Simulation summary

formula, symmetry, system, functional, remark, valence band maximum below the vacuum level [eV]
(1 1 0)-oriented PbSnTe₂ surface, P4/mmm, -, r²SCAN+rVV10, -, 4.2
Hg2ZnTeSe2, Cmc21, (100) surface, r²SCAN+rVV10, -, 5.5
(1 0 0)-oriented AsCuSe surface, Pbcn, -, r2SCAN meta-GGA, -, 4.5
lithium metaplumbate (Li₂PbO₃), C2/c, (1 3 1) surface, r2SCAN meta-GGA, -, 5.9
(1 1 1)-oriented B-tantala surface, C2/c, -, r2SCAN meta-GGA, -, 7.6
(1 1 1)-oriented fluorite-type strontium chloride surface, Fm3̄m, -, r2SCAN meta-GGA, -, 7.6
Mg2Ge2As3P, C2, (30-1) surface, r2SCAN meta-GGA, -, 5.3
Au2GeSeS2, Cmc21, (100) surface, r²SCAN+rVV10, -, 5.8
NaSbF6, Fm-3m, (100) surface, r2SCAN meta-GGA, -, 10.4
(0 0 1)-oriented Hg₃Te₄Zn surface, I4̄2m, -, r2SCAN meta-GGA, -, 5.3
CsDyCdSe3, Cmcm, (010) surface, r²SCAN+rVV10, 4f levels left out, 3.1
YScO3, Ibca, (111) surface, r2SCAN meta-GGA, -, 5.8